Calculated properties

## barium aluminum selenide (Ba2Al2Se5) (space group P-3m1)
SevenNet-l3i5+D3(BJ) (machine-learned potential) results
shear modulus (Hill average): 8.75 GPa
Young's modulus (Hill average): 24.63 GPa
elastic constant C11: 44.80 GPa
elastic constant C12: 42.86 GPa
elastic constant C13: 36.65 GPa
elastic constant C33: 82.65 GPa

## intermetallic Rh2Ni (space group Immm)
PET-OMAD-S (machine-learned potential) results
shear modulus (Hill average): 131.6 GPa
Young's modulus (Hill average): 337.4 GPa
Poisson's ratio (Hill average): 0.282
longitudinal speed of sound in a polycrystal: 6.091 km/s
transverse speed of sound in a polycrystal: 3.355 km/s
elastic Debye temperature: 479.3 K

## intermetallic Ag2HfZn3 (space group P4/mmm)
PET-MAD-S 1.6 (machine-learned potential) results
remark: doubtful: it relaxed to a cell whose proportions differ from the given one's by over 8%
shear modulus (Hill average): 32.37 GPa
Young's modulus (Hill average): 87.51 GPa
elastic constant C11: 119.3 GPa
elastic constant C12: 92.67 GPa
elastic constant C13: 89.98 GPa
elastic constant C33: 104.8 GPa

## TaMo2VSi4 (space group Pmm2)
PET-MAD-S 1.6 (machine-learned potential) results
remark: doubtful: it relaxed to a cell whose proportions differ from the given one's by over 8%
shear modulus (Hill average): 72.16 GPa
Young's modulus (Hill average): 191.5 GPa
Poisson's ratio (Hill average): 0.327
longitudinal speed of sound in a polycrystal: 6.025 km/s
transverse speed of sound in a polycrystal: 3.055 km/s
elastic Debye temperature: 419.1 K

## NbRu4Zn2Ge (space group P4/mmm)
PET-OMat-S (machine-learned potential) results
shear modulus (Hill average): 84.09 GPa
Young's modulus (Hill average): 222.2 GPa
elastic constant C11: 322.7 GPa
elastic constant C12: 137.7 GPa
elastic constant C13: 160.2 GPa
elastic constant C33: 306.5 GPa

## rubidium potassium phosphide (RbK2P) (space group Fm-3m)
BEEF-vdW results
shear modulus (Hill average): 6.94 GPa
Young's modulus (Hill average): 17.88 GPa
elastic constant C11: 19.56 GPa
elastic constant C12: 11.31 GPa
elastic constant C44: 9.84 GPa

## ordered PtSe0.25S0.75 (space group I-42m)
PET-OMAD-S (machine-learned potential) results
shear modulus (Hill average): 25.55 GPa
Young's modulus (Hill average): 71.55 GPa
highest zone-centre vibration of the computed cell: 433.3 cm⁻¹
Poisson's ratio (Hill average): 0.400

## Ga8PAs5Sb2 (space group R3m)
PET-OMAD-S+D3(BJ) (machine-learned potential) results
shear modulus (Hill average): 35.86 GPa
Young's modulus (Hill average): 91.14 GPa
elastic constant C11: 119.6 GPa
elastic constant C12: 41.53 GPa
elastic constant C13: 35.08 GPa
elastic constant C33: 134.3 GPa

## CsK2CeCl6 (space group R3)
DFT-r2SCAN results
shear modulus (Hill average): 4.31 GPa
Young's modulus (Hill average): 11.72 GPa
elastic constant C11: 21.22 GPa
elastic constant C12: 14.01 GPa
elastic constant C13: 10.36 GPa
elastic constant C33: 15.53 GPa

## intermetallic Y3IrCu2Al3 (space group P-62m)
PET-OMat-S (machine-learned potential) results
shear modulus (Hill average): 31.13 GPa
Young's modulus (Hill average): 83.29 GPa
elastic constant C11: 121.9 GPa
elastic constant C12: 51.49 GPa
elastic constant C13: 79.16 GPa
elastic constant C33: 110.8 GPa

## FeAu7 (space group Fm-3m)
EAM (force field) results
remark: not the ground state
shear modulus (Hill average): 38.71 GPa
Young's modulus (Hill average): 108.3 GPa
elastic constant C11: 206.3 GPa
elastic constant C12: 163.4 GPa
elastic constant C44: 57.41 GPa
Poisson's ratio (Hill average): 0.399

## intermetallic W3NbRh2 (space group Fmm2)
PET-MAD-S 1.6 (machine-learned potential) results
shear modulus (Hill average): 76.05 GPa
Young's modulus (Hill average): 207.8 GPa
Poisson's ratio (Hill average): 0.366
longitudinal speed of sound in a polycrystal: 4.962 km/s
transverse speed of sound in a polycrystal: 2.281 km/s
elastic Debye temperature: 303.1 K

## YAgNi (space group Imma)
MACE-MPA-0 (machine-learned potential) results
shear modulus (Hill average): 30.40 GPa
Young's modulus (Hill average): 81.53 GPa
Poisson's ratio (Hill average): 0.341
longitudinal speed of sound in a polycrystal: 4.066 km/s
transverse speed of sound in a polycrystal: 1.997 km/s
elastic Debye temperature: 252.2 K

## ScLuSe2BrCl (space group Pmm2)
SevenNet-l3i5+D3(BJ) (machine-learned potential) results
shear modulus (Hill average): 15.17 GPa
Young's modulus (Hill average): 38.91 GPa
Poisson's ratio (Hill average): 0.283

## indium gallium aluminum phosphide (InGa3AlP5) (space group R3m)
SevenNet-l3i5 (machine-learned potential) results
shear modulus (Hill average): 36.74 GPa
Young's modulus (Hill average): 93.34 GPa
elastic constant C11: 120.2 GPa
elastic constant C12: 41.86 GPa
elastic constant C13: 36.34 GPa
elastic constant C33: 140.4 GPa

## intermetallic LaYAl2In2 (space group P-3m1)
PET-OMAD-S (machine-learned potential) results
shear modulus (Hill average): 37.78 GPa
Young's modulus (Hill average): 93.60 GPa
elastic constant C11: 127.9 GPa
elastic constant C12: 42.97 GPa
elastic constant C13: 43.56 GPa
elastic constant C33: 60.04 GPa